Calculated properties

Q: What does r2SCAN give for an Ir atom occupying a Cd lattice site in zincblende CdS (space group F4̄3m)?
A: The Bader charge of the Ir atom in charge state +3 is 0.68 e, the Bader charge of the Ir atom in charge state +2 is 0.64 e and the Bader charge of the Ir atom in charge state 0 is 0.49 e.

Q: What does r2SCAN give for an Ir atom occupying a Mg lattice site in cubic ordered Mg₀.₁₂₅Zn₀.₈₇₅Se (space group F4̄3m) (chemically ordered alloy)?
A: The Bader charge of the Ir atom in charge state +2 is 0.29 e, the Bader charge of the Ir atom in charge state 0 is 0.23 e and the Bader charge of the Ir atom in charge state -1 is 0.02 e.